Calculations on the Zr-Zr pair (Zr_Al–Zr_Al) in alpha-aluminium oxide (R3̄c, rhombohedral) (charge +1, spin 1/2, about D3 symmetry, nucleus: Zr with 6 O at 2.02 to 2.16 Å, part of the defect and with the most spin, mean of 2 alike) with DFT-HSE06 (remark: not checked against measurements) yield a ⁹¹Zr quadrupole coupling constant C_Q of -20.2 MHz and an asymmetry parameter η of 0.00.
Calculations on a single Re adatom on the Cu(110) surface with r2SCAN+rVV10 (remark: the adatom is metastable, as it's lower once it enters or rearranges the surface; functionals disagree on its spin) yield an exchange-reaction energy with a surface atom of -0.714 eV.
With HISS, we obtain for the Mg-H pair (Mg_Si–Hᵢ) in 4H-silicon carbide (P6₃mc, hexagonal) (at the k site of Si, total magnetic moment 1 μ_B for q = 0 and 0 μ_B for q = -1) (remark: this method missed its lab check) an acceptor ionization energy (0/-1) of 0.88 eV and a transition level ε(0/-1) measured down from the CBM of 2.80 eV.
Calculations on the reaction SiH2Cl2* → SiHCl2* + H* on Si-terminated NbSi2(10-12) precovered with 13.7 Si per nm² (1.53 nm² cell) with rev-vdW-DF2 (remark: not checked against measurements; the surface itself rearranges; the layer has a lower arrangement that the search missed) yield a reaction energy with each species adsorbed separately of -0.89 eV.